Computed values

1. terlinguaite (Hg2OCl): DFT-r2SCAN non-SOC r2SCAN band gap 2.21 eV
2. CuAuGa2O4 in P-6m2: DFT-r2SCAN non-SOC r2SCAN band gap 0.68 eV